Calculated properties

Q: What does GGA-PBEsol give for NaBa₄Bi₃O (space group I4/mcm, no. 140) (+3% uniaxial strain along [001], other dimensions held) (remark: doubtful: the gap is so narrow that the bands may be inverted)?
A: The m_h* (harmonic average over directions) is 0.551 m0.

Q: What does GLLB-SC give for HfZrSn₂S₈ (space group C2/m, no. 12) (+1% uniaxial strain along [010]) (remark: doubtful)?
A: The m_h* (harmonic average over directions) is 0.525 m0.

Q: What does GFN1-xTB (tight binding) give for ordered Zr₀.₂₅Ti₀.₇₅O₂ (space group P4̄m2, no. 115) (at 8 GPa) (remark: doubtful)?
A: The m_h* (harmonic average over directions) is 3.282 m0.

Q: What does SCAN give for PbAl₂HfO₆ (space group P4/mmm, no. 123) (remark: doubtful)?
A: The m_h* (harmonic average over directions) is 0.471 m0.

Q: What does revTPSS give for hafnium germanate (HfGeO₄) (space group P4̄2₁m, no. 113) (+2.4% biaxial strain in the (001) plane, other dimensions held)?
A: The m_h* (harmonic average over directions) is 1.931 m0, the strain energy per atom is 16.34 meV/atom and the mean in-plane stress σ_∥ (positive = tensile) is 9.622 GPa.

Task: estimate the r²SCAN result for GeZr₂O₆ (space group Immm, no. 71) (remark: doubtful).
Answer: m_h* (harmonic average over directions) 1.102 m0

Q: What does GGA-PBEsol give for Zr₂HfTiO₈ (space group Immm, no. 71) (+1.6% biaxial strain in the (001) plane, other dimensions held)?
A: The m_h* (harmonic average over directions) is 1.982 m0, the strain energy per atom is 10.86 meV/atom and the mean in-plane stress σ_∥ (positive = tensile) is 9.125 GPa.

Q: What does PBE+D3(BJ) give for demicheleite-(Cl) (bismuth sulfochloride) (-3% uniaxial strain along [010])?
A: The m_h* (harmonic average over directions) is 0.699 m0, the strain energy per atom is 4.196 meV/atom and the longitudinal stress in uniaxial tension (+) or compression (−) is -1.721 GPa.